DFT results

rhombohedral KNbO3 (space group R3m), -1% uniaxial strain along [0001]; DFT (LDA); energy relative to the unstrained cell 0.865 meV/atom; uniaxial stress, positive in tension -2.240 GPa